DFT results

Within r²SCAN, neutral interstitial oxygen in Cr3Si-type OsMo3 (Os-rich environment, 32 atoms per supercell) is found to have an E_form of -0.15 eV.

A sheet of As4TeSe5 was studied in RPBE+D3 (remark: doubtful), where its E_vac − E_CBM equals 3.60 eV.